DFT results

EuB2O3F2 (P31m) by r2SCANh => band gap by r2SCANh 3.98 eV, excess of the least direct gap over the band gap by r2SCANh 0.00 eV